[r2SCAN+rVV10] Ge(110) terminated with one H per outermost Ge atom, etch step Br2(g) → Br (held as an anion, near the surface but with no covalent bond to it) + Br (on the site's own Ge and its neighbour Ge), with the surface's Ge-Ge (the named bond) parted (the first reaction of Br2 near the Ge-Ge chain bond of (*Ge)(*GeH)2GeBr), 1.36 nm² surface cell: Br-Br distance at the transition state (a bond that the reaction breaks) = 2.63 Å, lower bound on the transition state's imaginary frequency = 24 cm-1